Calculated properties

SOGGA predicts that intermetallic YRhZn$_2$Cd$_2$ (Imm2, no. 44) has a formation energy of -0.29 eV/atom.

mBEEF gives a (11-20) slab of KRhSe$_2$ (potassium rhodium selenide) (R3m, no. 160) (9.6 Å film) a conduction band minimum below the vacuum level of 3.36 eV.

HSE06 hybrid DFT predicts that a (001) film of MnGaSn (about 12 Å thick, with Ge for the outermost Sn) has a density of electronic states g(E) within roughly 0.2 eV on either side of the Fermi level of 0.318 states/eV per atom, a DOS spin polarization near E$_F$ of -22.91 % and a largest local magnetic moment (spin contribution) of 3.868 Bohr magnetons.

DFT (PBEsol) gives a neutral Ba vacancy in Ba2Pd6SnSb (C2/m) (30-atom cell) a density of electronic states g(E) within roughly 0.4 eV on either side of the Fermi level of 0.447 states/eV per atom.

HSE12s gives the (110) surface of Ti2Pt2GaSb (I-42d) (6.4 Å film) a WF of 4.22 eV.

DFT (PBEsol) predicts that Hf4SnAsN2 (P-6m2) (remark: doubtful) has a density of electronic states g(E) within roughly 0.4 eV on either side of the Fermi level of 0.373 states/eV per atom.

DFT (PBEsol) predicts that Ti$_3$Ge (titanium germanide) (Cmcm, no. 63) has a bulk elastic modulus of 134 GPa.

DFT-LDA gives Ca$_2$LaYGa$_4$Si$_4$ (C2/m, no. 12) a density of electronic states g(E) within roughly 0.4 eV on either side of the Fermi level of 0.353 states/eV per atom.